Computed values

compound	case	method	remark	impurity segregation energy from substitutional solution in bulk copper, energetically most favourable site (negative if bound) [eV]
F solute atom at the [11̄0]-axis Σ11 symmetric tilt CSL boundary on the (332) plane of fcc Cu	1.20 nm² per solute atom	PBEsol	the same calculation in r2SCAN missed its lab check	-0.77